{"compound": "baddeleyite-type HfO2", "system": "H_i-F_O associate, at the O site with 3 Hf neighbors (average distance 2.08 Å), spin moment 1 μB in the +1 charge state and 0 μB in the 0 charge state, with the 0 charge state in a metastable structure", "method": "DD-r2SCAN + one-dimensional multiphonon theory with HSE06 coupling", "remark": "one charge is never the lowest (negative U); a lower electronic state was found; near or past the s-wave limit, so it only shows fast capture; such values missed their lab check badly, and real capture can be far faster", "direct multiphonon capture cross-section at 300 K (electron capture at charge +1) [cm²]": 1.3e-12}